Computed values

| Crystal | Space group | Case | Theory | Result |
|---|---|---|---|---|
| Cu3SbTe4 | I-42m | +2% biaxial strain in the (001) plane | DFT-r2SCAN | density of states within about 0.2 eV of the Fermi level 0.307 states/eV per atom; energy relative to the unstrained cell 4.135 meV/atom; mean in-plane stress, positive in tension 1.196 GPa |
| ordered CdTe$_{0.75}$S$_{0.25}$ | No. 38 | - | OFR2 | volume 33 Å³ per atom |